When the band of the skeletal bend at Mo bonded to Cl and three O (mixed with the torsion of OH bonded to Si; 2 modes per cell) at the reacting site after the step O-H* + MoO2Cl2 → O-MoO2Cl* + HCl on OH–Si(111) with one OH on every atop site (cell area 1.2 nm²) is calculated with DFT (PBEsol) (remark: not checked against measurements; an idealized termination; the product may have lower forms), the infrared band strength per cell for out-of-plane polarisation is 17 km/mol.

When the band of the O-H stretch of weakly hydrogen-bonded OH bonded to Si (the lower in wavenumber of 2 such; one mode per cell) at the reacting site before the step O-H* + GaMe3 → O-GaMe2* + CH4 on SiO₂(101) (α-cristobalite, 4.9 single silanols/nm²) (cell area 1.6 nm²) is calculated with DFT (PBEsol) (remark: not checked against measurements), the infrared band strength per cell for out-of-plane polarisation is 15 km/mol.

We ran rev-vdW-DF2 on the band of the bend of OH bonded to two Hf (the 3rd highest in wavenumber of 4 such; one mode per cell) at the reacting site after the step O-H* + RuCp2 → O-Ru(C5H5)* + CpH on (1̄11) facet of monoclinic HfO₂ hydroxylated to 2.3 terminal and 2.3 bridging OH sites per nm² (cell area 1.3 nm²) (remark: not checked against measurements; the product may have lower forms) and found that its infrared band strength per cell for out-of-plane polarisation is 5.2 km/mol.

When the band of the symmetric C-H stretch of CH3 bonded to Al (2 modes per cell) at the reacting site after the step O-H* + AlMe3 → O-AlMe2* + CH4 on a-InGaZnO₄ terminated by OH at an areal density of 6.9 nm⁻² (cell area 1.2 nm²) is calculated with r²SCAN+rVV10 (remark: not checked against measurements; one small patch, and a learned potential made the glass; the product may have lower forms), the infrared band strength per cell for out-of-plane polarisation is 5.5 km/mol.

We ran r²SCAN+rVV10 on the band of the wag of NH2 bonded to Hf and Si (mixed with the twist of NH2 bonded to Hf and Si; the higher in wavenumber of 2 such; one mode per cell) at the reacting site before the step N-HfCl(NH2)2* + NH3 → N-Hf(NH2)3* + HCl (earlier: HfCl4 binds at N-H and loses Cl as HCl, then NH3 replaces the grafted group's Cl with NH2, releasing HCl (twice)) on β-Si₃N₄(0001) (NH₂: 6.0 nm⁻², NH: 6.0 nm⁻²) (cell area 1.5 nm²) (remark: not checked against measurements) and found that its infrared band strength per cell for out-of-plane polarisation is 20 km/mol.

We ran rev-vdW-DF2 on the band of the umbrella of CH3 bonded to three Mo (mixed with the antisymmetric deformation of CH3 bonded to three Mo; one mode per cell) at the reacting site before the step Me* + H* → CH4 (earlier: CH4 dissociates at a bond to H) on bare Mo(110) surface (cell area 1.1 nm²) (remark: not checked against measurements) and found that its infrared band strength per cell for out-of-plane polarisation is 18 km/mol.

We ran DFT (PBEsol) on the band of the C-H stretch of CH bonded to two C and Ru (the lower in wavenumber of 2 such; 4 modes per cell) at the reacting site after the step RuCp2 → Ru(C5H5)* + C5H5* on bare Ru(0001) (1.0 nm² cell) (remark: not checked against measurements; the product may have lower forms) and found that its infrared band strength per cell for out-of-plane polarisation is 0.9 km/mol.

When the band of the symmetric N-C stretch of CH3 bonded to N (the lower in wavenumber of 2 such; one mode per cell) at the reacting site after the step SiMe2(NMe2)2 → SiMe2(NMe2)* + NMe2* on adsorbate-free (0001) surface of the α polymorph of Al₂O₃ (cell area 1.4 nm²) is calculated with DFT (PBEsol) (remark: not checked against measurements; other bonds also changed, which the equation doesn't show; the product may have lower forms; rough, from few k-points), the IR intensity per cell summed over both in-plane directions is 7.0 km/mol.